First-principles data

- bare W(110), surface W atom (bonded to 10 W, and to Ru of the adsorbate; 0.1 Å above the adsorbate-free surface's top heavy atom) beside intact adsorbed RuCp2, coverage 0.88 per nm²: PBEsol ΔSCF on r²SCAN+rVV10 geometries (remark: its lab check passed, but had no case like this; partly dissociated, with a bond stretched by over 18%) W 4f7/2 BE (vs. EF, one-point calibration to experiment) 31.30 eV, EB(W 4f7/2) − EB(substrate W 4f7/2) -0.09 eV